crystal & space group & system & theory & remark & result \\
\hline
amorphous In-Ga-Zn oxide (In:Ga:Zn = 2:3:1) & - & O atom (neighbours Ga at 1.80 Å (which has 4 O), In at 2.09 Å (5 O), In at 2.15 Å (5 O); 3.24 Å from the defect) at an O vacancy (charge +2; the missing O was bonded to 2 Ga and 1 Zn; nearest metals Ga at 1.7 Å, Ga at 2.3 Å, Zn at 2.5 Å, Ga at 3.4 Å and Zn at 3.7 Å) & r2SCAN with half a core hole & such values missed their lab check; a learned potential made the glass; includes a lasting rearrangement of the glass & O K-edge XAS onset shift vs. the same atom in the defect-free structure -1.10 eV; E$_{centroid}$(with defect) − E$_{centroid}$(without defect) for the same atom's O K-edge absorption -0.13 eV \\
surface reaction Ru(CH3CH(CH2)CH3)F4(ads) → RuF4(ads) + CH3CH(CH2)CH3(ads) on RuAl(110) with mixed Al/Ru termination & - & - & harmonic transition-state theory on RPBE//rev-vdW-DF2 & - & log10(k$_f$/s⁻¹) at 200 °C -6.6; log10(k$_f$/s⁻¹) at 300 °C -3.3; log10(k$_f$/s⁻¹) at 400 °C -1.0; log10 of the reverse rate constant in s⁻¹ at 300 °C, per site at unit coverages -4.5 \\
Si$_3$N$_4$ (amorphous, surface NH$_2$: 4.3 nm⁻², surface NH: 4.3 nm⁻²) & - & band of the Si-N stretch of NH2 bonded to Si (mixed with the motion of the slab's own bonds; the higher in wavenumber of 2 such; 4 modes per cell) at the reacting site before the step N-H* + SiMe3(NMe2) → N-SiMe3* + HNMe2, 1.2 nm² cell & GGA-PBEsol & such values missed their lab check in r2SCAN+rVV10; one small patch, and a learned potential made the glass & intensity-weighted mean harmonic frequency 863 cm-1 \\
monoclinic zirconia & - & Al$_\text{Zr}$-Al$_\text{Zr}$, in its lowest form at each charge & DD-r2SCAN & not checked against measurements & lowest diagonal component of the elastic dipole tensor in its principal axes, for charge state -2 and a Fermi level at the valence band edge (positive if it swells the crystal) -23.3 eV; intermediate principal component of the defect elastic dipole in charge state -2, Fermi energy at the valence-band maximum, positive for a defect that expands the host -5.4 eV; P$_1$ in the -2 charge state for E$_F$ = E$_v$ (elastic dipole principal values ordered P$_1$ ≥ P$_2$ ≥ P$_3$, positive for dilatation of the crystal) -2.4 eV \\
gaseous AlMe3(OMe2) & - & name: (dimethyl ether)trimethylaluminium & binary-encounter-Bethe (BEB) theory on G0W0 levels//ωB97X-D3(BJ) & not checked against measurements & total ionization cross section at an incident electron energy of 70 eV 21.3 Å²; total ionization cross section at an incident electron energy of 100 eV 20.5 Å²; total ionization cross section at an incident electron energy of 200 eV 16.0 Å²; total ionization cross section at an incident electron energy of 500 eV 9.28 Å²; total ionization cross section at an incident electron energy of 1000 eV 5.60 Å² \\
short-circuited RuO$_2$(100)/Hf$_{0.5}$Zr$_{0.5}$O$_2$(001)/RuO$_2$(100) capacitor with a polar Pca2_1 film and O-terminated electrodes & - & 8 cation planes thick, ordered alloy, rutile RuO2 strained to fit the film, abrupt single-domain model, polarization counted from cubic fluorite, with 1/2 O removed and 1/2 N added for each outermost cation at its top interface, polarized toward the top interface & HSE06 band edges on the r2SCAN+rVV10 line-up & this method missed its lab check; an electrode reconstructed; the film became distorted at an interface & electron injection barrier at the electrode from which the polarization points away 4.24 eV; n-type Schottky barrier with polarisation pointing towards the interface 2.35 eV; hole barrier height for polarization directed away from the interface 1.53 eV; p-type Schottky barrier with polarisation pointing towards the interface 3.41 eV \\
amorphous oxide of Ga and Zn in the atomic ratio 1:1 & - & O atom (bonded to 2 Ga and 1 Zn at 1.81 to 1.95 Å) (the higher in coupling of 2 such), defect-free, quenched sample 7 & r²SCAN & such values missed their lab check; a learned potential made the glass & ¹⁷O quadrupole coupling C_Q (eQV_zz/h) 5.21 MHz; electric-field-gradient (EFG) asymmetry η 0.18 \\
bare TiN (100) substrate & - & surface Ti atom (bonded to 5 N, and to C of the adsorbate; 0.1 Å above the adsorbate-free surface's top heavy atom) beside the adsorbed product of the step AlMe3 → AlMe2* + Me*, coverage 0.86 per nm² & r2SCAN ΔSCF on r2SCAN+rVV10 geometries & its lab check passed, but had no case like this; the program warned about the relaxation's electronic state; its calibration, in a metal, may not carry over; the product may have lower forms & BE(Ti 2p3/2) relative to the Fermi edge with single-line experimental calibration 455.12 eV \\
reaction Al(N(CH3)2)3* → Al(N(CH3)2)2* + N(CH3)2* on Al/Ni-terminated NiAl(110) precovered with 1.2 iPr-amd per nm² & - & 1.64 nm² cell, iPr-amd: N,N'-diisopropylacetamidinate & optB88-vdW//rev-vdW-DF2 & the same calculation in rev-vdW-DF2 missed its lab check on clean surfaces' barriers; any barrier to entering the layer is left out & transition-state energy relative to the gas-phase reactant -1.06 eV \\
tantalum diboride & No. 191 & Mo$_\text{Ta}$ & optB86b-vdW on r2SCAN geometries & not checked against measurements & heat of solution of molybdenum (references: bulk Mo and bulk Ta) 1.13 eV \\
Ru$_2$Al$_3$ & No. 139 & Os2Al3-type structure, in shear on (110) along [1-10], other stresses relaxed & r²SCAN & - & minimum acoustic wave modulus ρv_min² (17.5% shear strain) 43.6 GPa \\
adsorbed Zn monomer at a type-B step (triangular microfacet) on Pd(111) & - & - & transition-state theory on r2SCAN+rVV10 with PBEsol's prefactor & this method missed its lab check on barriers; the slab's magnetism may be an artefact & rate constant k(25 °C) per path for descent of the step by hopping 82000 s⁻¹; rate constant k(100 °C) per path for descent of the step by hopping 2.7e+06 s⁻¹; rate constant k(250 °C) per path for descent of the step by hopping 1.4e+08 s⁻¹; rate constant k(400 °C) per path for descent of the step by hopping 1.3e+09 s⁻¹ \\
the transition state of the gas-phase silylation MoH2(EtCp)2 + SiH4 → MoH2(EtCp)(SiH3) + EtCpH & - & singlet path; EtCpH: 1-ethylcyclopentadiene & ωB97X-D3(BJ) & - & H-C distance (forming bond) 1.61 angstrom; Mayer bond index for the forming H-C bond 0.29 \\
short-circuited IrO$_2$(100)/Hf$_{0.5}$Zr$_{0.5}$O$_2$(001)/IrO$_2$(100) capacitor with a polar Pca2_1 film and O-terminated electrodes & - & 8 cation planes thick, ordered alloy, rutile IrO2 strained to fit the film, abrupt single-domain model, polarization counted from cubic fluorite, with 1/2 O added and 1/2 H added for each outermost cation at its top interface, polarized toward the top interface & PBEsol on r2SCAN+rVV10 geometries & not checked against measurements; sensitive to spin & out-of-plane electric field in the film (negative when opposite to the polarization) 0.7 MV/cm \\
titanium silicon carbide & No. 194 & diffusion of interstitial molybdenum & optB86b-vdW on r2SCAN geometries & not checked against measurements & E$_m$ in the (001) plane 0.64 eV; solution energy at the highest saddle point, relative to bulk Mo 2.94 eV \\
bare Ge(100) in the p(2×2) buckled-dimer reconstruction & - & N atom (in C4H13N2Si; bonded to 2 C and Si) of the adsorbed product of the step SiH(NMe2)3 → SiH(NMe2)2* + NMe2*, coverage 0.78 per nm² & r2SCAN ΔSCF on r2SCAN+rVV10 geometries & its lab check passed, but had no case like this; the product may have lower forms & N 1s BE (vs. E$_{vac}$ of the adsorbate-free surface, one-point calibration to experiment) 403.99 eV \\
interstitial Au atom in amorphous hydrogenated silicon carbonitride, a-SiCN:H, containing 39 at.% H & - & Fermi level at mid-gap & r²SCAN & not checked against measurements; the glass is a bond-switching model; no lower charge was tried & stable charge state q -1 e \\
aqueous-phase Si–N bond scission by HF + H$_3$O⁺ in the SiCN model cluster SiF$_3$-NHCH$_3$ & - & 3 further explicit waters, etchant at 1 mol/L, its parts already together, associative path & r2SCAN-D4/SMD//B3LYP-D4 & this method missed its lab check; no saddle was found, so a constrained structure stands in for it & free energy of the Si–F bond-forming/H-transfer transition state TS2 at 25 °C relative to the reactants at infinite separation -24.3 kJ/mol \\
4H-SiC & P63mc & Pt on Si's site, 4H polytype, charge 0, spin 1, on the hexagonal site of Si, about Cs symmetry, nucleus: C with 3 Si at 1.85 to 1.86 Å and 1 Pt at 2.06 Å, 2.06 Å from the atom with the most spin & HSE & the ground state is unsure & isotropic ¹³C hyperfine coupling constant 16.8 MHz; ¹³C anisotropic hyperfine parameter b (A∥ = a + 2b) 10.7 MHz; Voronoi spin population of the atom 0.264 electrons; s-projected spin magnetization within the atom's PAW sphere 0.009 electrons; l = 1 component of the spin population in the atom's PAW sphere 0.131 electrons \\
vertically stacked bilayer of SnSSe over HfSe$_2$ (SnSSe ordered Se-Sn-S from below) in AbC AbC stacking & - & sites lettered from the bottom, anions in capitals, strained to a common lattice & r2SCAN+rVV10 & not checked against measurements & valence band edge E$_v$ at the zone centre relative to the vacuum above the top surface -6.204 eV; layer 1 character of the valence-band maximum (bottom layer = 1) 99 %; layer 2 character of the valence-band maximum (bottom layer = 1) 1 %; energy of the conduction band bottom at M with the top-side vacuum level set to zero -5.451 eV; fraction of the CBM state localized on layer 1 from the bottom 39 %; fraction of the CBM state localized on layer 2 from the bottom 61 % \\
the transition state of the gas-phase protolysis Pt(CH3)CpCl2 + HCl → PtCpCl3 + CH4 & - & singlet path & ωB97X-D3(BJ) & - & magnitude of the imaginary wavenumber 82 cm-1; Pt···H separation in the additional bonding contact between the reactants 2.03 angstrom; Pt-H Mayer bond order (extra bond between the reactants) 0.17; Hirshfeld charge of the first reactant fragment 0.59 e \\
iridium(111) carrying a quarter monolayer of oxygen in fcc hollows, (2×2) & - & band of the bend of CH bonded to two C and Pt (mixed with the bend of CH bonded to two C, Ir and Pt; the 2nd highest in wavenumber of 6 such; one mode per cell) at the reacting site after the step Pt(MeCp)Me3 → C9H15Pt* + H* (Pt(MeCp)Me3 dissociates at a C-H bond of the ring's methyl), 1.0 nm² cell & r2SCAN+rVV10 & not checked against measurements; the product may have lower forms & IR band intensity per simulation cell (electric field along the surface normal) 0.0 km/mol \\
CaF2 & Fm-3m & vacancy of Ca next to interstitial H, charge -1, C2v symmetry, local vibrational mode: the 2nd highest of 4, an asymmetric F-H-F stretch & r²SCAN & - & kinetic energy distribution (KED) fraction for the H atom in the defect 0.95; angle of the mode eigenvector to a ⟨100⟩ axis at the defect's hydrogen atom 10 deg \\
an O vacancy in amorphous SnO2 & - & - & r²SCAN & a learned potential made the glass; not checked against measurements & site-to-site spread (SD) of the lowest single-jump vacancy barrier, q = +2 0.42 eV \\
indium phosphide & - & C$_\text{P}$-V$_\text{P}$, charge +1, spin 1/2, about Cs symmetry, nucleus: In with 4 P at 2.55 to 2.58 Å, 4.1 Å from the atom with the most spin & PBEsol on HSE06 geometries & this charge is never the stable one & Voronoi spin population of the atom 0.009 electrons \\
amorphous In-Ga-Zn oxide (In:Ga:Zn = 3:2:1) & - & O atom (bonded to 2 In, 1 Ga and 1 Zn; 3.24 Å from the defect) at an O vacancy (charge 0; the missing O was bonded to 1 In, 1 Ga and 1 Zn; nearest metals Zn at 2.1 Å, In at 2.3 Å, Ga at 2.5 Å, Ga at 2.6 Å and Zn at 3.2 Å) & HSE06 on r2SCAN geometries & such values missed their lab check; a learned potential made the glass & ¹⁷O quadrupole coupling C_Q (eQV_zz/h) 2.84 MHz \\
CH3CHCHC adsorbed on Rh(100) & - & - & r2SCAN+rVV10//rev-vdW-DF2 & the same calculation in rev-vdW-DF2 missed its lab check & formation energy (reference species: CH$_4$(g), H$_2$(g)) 2.92 eV \\
hydroxylated wurtzite ZnO(0001), with 5.6 bridging OH per nm² & - & O atom (bonded to H and C, and to Zn of the surface; donating an H bond to O) of intact adsorbed hexafluoroacetylacetone (enol), coverage 0.92 per nm² & PBEsol ΔSCF on r2SCAN+rVV10 geometries & not checked against measurements; the slab has an unscreened polarization field; a bond of the surface opens & core-level O 1s binding-energy shift relative to O bonded to H and C in gaseous Hhfac -4.40 eV \\
Si adatom on the stepped Mo(321) surface & - & 1.8 Si atoms/nm², most stable site & BEEF-vdW on rescaled rev-vdW-DF2 geometries & the same calculation in rev-vdW-DF2 missed its lab check on pure metals & Si adsorption energy relative to bulk Si, negative when exothermic -1.49 eV \\
hexagonal lanthanum oxide & No. 164 & N$_\text{O}$, net spin 1 μB at charge 0 and 0 μB at charge -1 & DD-r2SCAN & such barriers missed their lab check, and real ones can be far lower & classical electron capture barrier at charge 0 from the configuration coordinate diagram 1.38 eV; non-radiative electron-capture barrier by Marcus theory, starting from charge state 0 1.41 eV \\
NbOI$_2$-type TiOI$_2$ monolayer & - & relaxed from a polar start & GGA-PBEsol & the same calculation in r2SCAN+rVV10 missed its lab check; rough, as the gap is nearly or fully closed & metal off-center displacement along the metal–oxygen chain axis 0.158 angstrom \\
Mg,Ta-codoped polar orthorhombic Hf$_{0.5}$Zr$_{0.5}$O$_2$ (Pca2₁) with 3.12% Mg and 6.25% Ta on the cation sites & - & stress-free, one quasi-random Zr15Hf14Ta2MgO64 cell, single domain, axis 1 the long one and 3 along the polarization as counted from fluorite & r2SCAN+rVV10 & not checked against measurements & elastic stiffness constant C$_{44}$ 91 GPa; elastic stiffness constant C$_{55}$ 91 GPa; elastic stiffness constant C$_{66}$ 129 GPa \\